Simulation summary

- polar orthorhombic (Pca21) ZrO2 with Sn on 6.25% of the cation sites, (111) film at -2% biaxial strain, one quasi-random Zr30Sn2O64 cell: GGA-PBEsol (remark: not checked against measurements) mean static permittivity (at fixed strain) 24.6, static permittivity normal to the film (at fixed strain) 25.8, mean optical permittivity 5.51, static permittivity along the long axis a (at fixed strain) 21.2, static permittivity along b (at fixed strain) 26.0, static permittivity along the polar axis c (at fixed strain) 26.6
- rocksalt SrO with 4 Sr replaced by Be in a supercell of 16 formula units, single SQS cell clamped at its stress-free shape and volume, P1 space group, pseudocubic setting with a ≤ b ≤ c, one domain, T = 0 K: LDA (remark: the same calculation in r2SCAN+rVV10 missed its lab check) mean static permittivity 12.1, static permittivity along a 10.8, static permittivity along b 12.9, static permittivity along c 12.6
- vacancy-compensated Mg-doped Hf₀.₂₅Zr₀.₇₅O₂ (monoclinic, P21/c) with 3.12% Mg on cation sites and 1.56% vacancies on O sites, zero pressure, one Zr₂₄Hf₇MgO₆₃ SQS: GGA-PBEsol mean static permittivity (at fixed strain) 19.8, lowest principal static permittivity (at fixed strain) 16.4, middle principal static permittivity (at fixed strain) 20.6, highest principal static permittivity (at fixed strain) 22.4
- polar o-Hf₀.₅Zr₀.₅O₂ with 6.25% of the cations replaced by Ag and 4.69% of the O sites left vacant as compensation, zero pressure, one Hf₁₅Zr₁₅Ag₂O₆₁ SQS: LDA mean static permittivity (at fixed strain) 26.2, static permittivity along the long axis a (at fixed strain) 20.6, static permittivity along b (at fixed strain) 25.0, static permittivity along the polar axis c (at fixed strain) 33.0
- polar orthorhombic (Pca21) HfO₂ with Y on 3.12% of the cation sites and P on 3.12% of the cation sites, zero pressure, one Hf₃₀YPO₆₄ SQS: HSE mean static permittivity (at fixed strain) 21.5, static permittivity along the long axis a (at fixed strain) 18.5, static permittivity along b (at fixed strain) 22.6, static permittivity along the polar axis c (at fixed strain) 23.4
- (Sr, Zr) co-substituted perovskite BaTiO₃ (2 Sr on Ba sites and 2 Zr on Ti sites per 8 formula units), single SQS supercell, relaxed to zero stress, Cm symmetry, pseudocubic lattice with a ≤ b ≤ c, monodomain at 0 K, strain clamped: GGA-PBEsol (remark: the same calculation in r2SCAN+rVV10 missed its lab check; the cell is polar, so this may be a frozen ferroelectric's response) mean static permittivity 50.5, static permittivity along a 59.5, static permittivity along b 59.5, static permittivity along c 32.4
- superlattice of alternating (111) layers of perovskite SrZrO₃ and BaZrO₃, repeat unit of 2 + 2 cation layers, cell fully relaxed in P1̄, pseudocubic a, b, c from shortest to longest, fixed-cell monodomain response at 0 K: GGA-PBEsol (remark: not checked against measurements; its symmetry isn't settled) mean static permittivity 48.7, static permittivity normal to the layers 67.3, static permittivity along a 46.3, static permittivity along b 50.6, static permittivity along c 49.2
- tetragonal (P42/nmc) HfO₂ co-doped with 3.12 at.% Ca and 3.12 at.% Mo (cation basis), zero pressure, one Hf₃₀CaMoO₆₄ SQS: HSE (remark: the same calculation in r2SCAN+rVV10 missed its lab check; the tetragonal cell is distorted, and is tetragonal only on average; linear only in small fields) mean static permittivity (at fixed strain) 44.1, lowest principal static permittivity (at fixed strain) 21.1, middle principal static permittivity (at fixed strain) 48.2, highest principal static permittivity (at fixed strain) 62.9
- Pb-doped Sr₄Ti₃O₁₀ (Ruddlesden-Popper phase, 4 Sr replaced per 2 formula units), lowest-energy configuration located, stress-free, space-group symmetry P1, ideal Ruddlesden-Popper axes with a ≤ b, clamped single domain at 0 K: GGA-PBEsol (remark: the same calculation in r2SCAN+rVV10 missed its lab check; the cell is polar, so this may be a frozen ferroelectric's response) mean static permittivity 117, static permittivity along a 160, static permittivity along b 42.2, static permittivity along c 148
- polar orthorhombic (Pca21) HfO₂ with Mg on 3.12% of the cation sites and Mo on 3.12% of the cation sites, zero pressure, one Hf₃₀MgMoO₆₄ SQS: LDA mean static permittivity (at fixed strain) 22.2, static permittivity along the long axis a (at fixed strain) 20.0, static permittivity along b (at fixed strain) 24.2, static permittivity along the polar axis c (at fixed strain) 22.3
- polar o-ZrO₂ with 6.25% of the cations replaced by Tm and 1.56% of the O sites left vacant as compensation, zero pressure, one Zr₃₀Tm₂O₆₃ SQS: LDA mean static permittivity (at fixed strain) 24.8, static permittivity along the long axis a (at fixed strain) 21.0, static permittivity along b (at fixed strain) 26.1, static permittivity along the polar axis c (at fixed strain) 27.3
- La-W co-doped m-Hf₀.₅Zr₀.₅O₂ (P21/c), 6.25 cat% La and 3.12 cat% W, zero pressure, one Zr₁₅Hf₁₄La₂WO₆₄ SQS: LDA mean static permittivity (at fixed strain) 19.9, lowest principal static permittivity (at fixed strain) 16.0, middle principal static permittivity (at fixed strain) 20.8, highest principal static permittivity (at fixed strain) 22.9
- rocksalt MgO with 4 Mg replaced by Cd in a supercell of 16 formula units, single SQS cell clamped at its stress-free shape and volume, P1 space group, pseudocubic setting with a ≤ b ≤ c, one domain, T = 0 K: r2SCAN+rVV10 with PBEsol's Born charges and ε∞ (remark: this method missed its lab check; r2SCAN+rVV10 misses the rise in permittivity seen in real (Be,Mg)O films) mean static permittivity 14.6, static permittivity along a 14.0, static permittivity along b 14.8, static permittivity along c 15.0
- tetragonal (P42/nmc) Hf₀.₂₅Zr₀.₇₅O₂:Ga with Ga at a cation-site fraction of 6.25% and compensating V_O at an O-site fraction of 1.56%, zero pressure, one Zr₂₃Hf₇Ga₂O₆₃ SQS: r2SCAN+rVV10 (remark: this method missed its lab check) mean static permittivity (at fixed strain) 47.3, lowest principal static permittivity (at fixed strain) 18.8, middle principal static permittivity (at fixed strain) 52.1, highest principal static permittivity (at fixed strain) 70.9
- tetragonal (P42/nmc) Hf₀.₅Zr₀.₅O₂ co-doped with 6.25 at.% Mg and 6.25 at.% W (cation basis), zero pressure, one Hf₁₄Zr₁₄Mg₂W₂O₆₄ SQS: GGA-PBEsol (remark: the same calculation in r2SCAN+rVV10 missed its lab check; the tetragonal cell is distorted, and is tetragonal only on average) mean static permittivity (at fixed strain) 42.6, lowest principal static permittivity (at fixed strain) 20.5, middle principal static permittivity (at fixed strain) 48.6, highest principal static permittivity (at fixed strain) 58.7
- Sc-V co-doped m-HfO₂ (P21/c), 3.12 cat% Sc and 3.12 cat% V, zero pressure, one Hf₃₀ScVO₆₄ SQS: r2SCAN+rVV10 mean static permittivity (at fixed strain) 18.9, lowest principal static permittivity (at fixed strain) 14.8, middle principal static permittivity (at fixed strain) 20.1, highest principal static permittivity (at fixed strain) 21.9